CuBe$_2$AlTe$_4$ (space group I$\bar{4}$) | r2SCAN+rVV10 | volume 24.7 A^3/atom